Simulation summary

When Sr$_5$Ga$_2$N$_4$ (space group Cmce, #64) is calculated with r2SCAN, the highest phonon frequency is 532 cm-1, the mean phonon frequency is 220 cm-1, the Debye temperature of the mean phonon frequency is 422 K, the widest phonon gap is 41 cm-1, the zero point energy is 40.9 meV/atom and the isochoric specific heat at 298 K is 0.385 J/(g K).

We ran r2SCAN on SrAg$_2$ (space group Imma, #74) and found that its highest phonon frequency is 143 cm-1, its mean phonon frequency is 90 cm-1, its Debye temperature of the mean phonon frequency is 173 K, its widest phonon gap is 0 cm-1, its zero point energy is 16.8 meV/atom and its isochoric specific heat at 298 K is 0.242 J/(g K).

When AuPO4 (space group C2/c) is calculated with r2SCAN, the highest phonon frequency is 1122 cm-1, the highest longitudinal phonon frequency at gamma is 1115 cm-1, the mean phonon frequency is 484 cm-1, the Debye temperature of the mean phonon frequency is 929 K, the widest phonon gap is 251 cm-1 and the zero point energy is 90.0 meV/atom.

We ran r2SCAN on Ga$_4$SnS$_7$ (space group Pc, #7) and found that its highest phonon frequency is 408 cm-1, its highest longitudinal phonon frequency at gamma is 408 cm-1, its mean phonon frequency is 217 cm-1, its Debye temperature of the mean phonon frequency is 416 K, its widest phonon gap is 32 cm-1 and its zero point energy is 40.3 meV/atom.

When BaLaAgO3 (space group P21/m) is calculated with r2SCAN, the highest phonon frequency is 601 cm-1, the highest longitudinal phonon frequency at gamma is 600 cm-1, the mean phonon frequency is 220 cm-1, the Debye temperature of the mean phonon frequency is 422 K, the widest phonon gap is 22 cm-1 and the zero point energy is 40.9 meV/atom.

We ran r²SCAN+U on FeCrIrO$_6$ (space group P$\bar{3}$1c, #163) (remark: may be too low, without LO-TO splitting) and found that its highest phonon frequency is 707 cm-1.

When K$_2$BaCr$_2$O$_8$ (space group R$\bar{3}$m, #166) is calculated with r2SCAN, the highest phonon frequency is 986 cm-1, the highest longitudinal phonon frequency at gamma is 986 cm-1, the mean phonon frequency is 355 cm-1, the Debye temperature of the mean phonon frequency is 681 K, the widest phonon gap is 472 cm-1 and the zero point energy is 66.0 meV/atom.

We ran r²SCAN+rVV10 on Sr$_2$YAgSe$_4$ (space group P2/m, #10) and found that its highest phonon frequency is 223 cm-1, its highest longitudinal phonon frequency at gamma is 223 cm-1, its mean phonon frequency is 114 cm-1, its Debye temperature of the mean phonon frequency is 219 K, its widest phonon gap is 0 cm-1 and its zero point energy is 21.3 meV/atom.